{"compound": "CoRu2Sb", "space_group": "Fm-3m", "system": "+2% biaxial strain in the (111) plane", "method": "GGA-PBEsol", "electronic density of states near the Fermi level (within about 0.2 eV) [states/eV per atom]": 1.053, "mean Fermi speed [10⁵ m/s]": 2.108, "spin polarisation near the Fermi level [%]": -42.40, "maximum site-projected spin moment [μ_B]": 1.813, "magnetocrystalline anisotropy energy (MAE, easy axis positive) [meV atom⁻¹]": -0.030, "volumetric magnetocrystalline anisotropy Kmc (positive for easy axis, negative for easy plane) [MJ/m³]": -0.329}
{"compound": "CuO", "space_group": "Cmce", "experimental value": "CuO (C2/c): density = 6.5 g/cm³ (298 K)", "method": "r²SCAN", "lattice parameter a [Å]": 3.892, "length of lattice vector c [Å]": 7.819, "crystal density [g/cm^3]": 6.422, "⟨dNN⟩ [Å]": 1.957}
{"compound": "In₄SnTe₄", "space_group": "Pa3̄, cubic", "method": "GGA-PBEsol", "computed minimum direct energy gap [eV]": 0.685}
{"compound": "Zr₅Se₃S", "space_group": "Cm, monoclinic", "method": "GGA-PBEsol", "electronic density of states near the Fermi level (within about 0.2 eV) [states/eV per atom]": 0.649}
{"compound": "ScPd₂Ni", "space_group": "P4/mmm, tetragonal", "system": "↑↓↑↓ spin stacking of (001) planes", "method": "r²SCAN", "magnetization M [μ_B/atom]": 0.00}
{"compound": "RhAl₃", "space_group": "P6₃/mmc, hexagonal", "method": "RPA@r2SCAN", "formation energy per atom [eV atom⁻¹]": -0.66}
{"compound": "Sc₄SnSe₃", "space_group": "Cmmm, orthorhombic", "method": "DFT-LDA", "electronic density of states near the Fermi level (within about 0.2 eV) [states/eV per atom]": 0.479}
{"compound": "Co2Ag3Al3", "space_group": "P4/mmm", "system": "at 7.5 GPa", "method": "HSE", "electronic density of states near the Fermi level (within about 0.2 eV) [states/eV per atom]": 0.247, "spin polarisation near the Fermi level [%]": -12.60, "maximum site-projected spin moment [μ_B]": 1.516}